DFT results

[PBEsol on r2SCAN geometries] Ir-site Ti in amorphous Ir45Ta55, mean of the per-site values (remark: not checked against measurements; a learned potential made the glass; only 2 sites gave a value): substitution energy (against bulk Ti and bulk Ir) = 0.32 eV